First-principles data

Compound & Symmetry & Method & Remark & Energy relative to the composition-weighted average of RbNa$_2$AgO$_2$ and RbNa$_2$AgS$_2$ in their Pnnm forms [meV atom⁻¹] \\
\hline
RbNa$_2$AgSO & Pmn2$_1$ & DFT-HSE06 & doubtful: the cell and its end members may not have kept one structure & 19.00 \\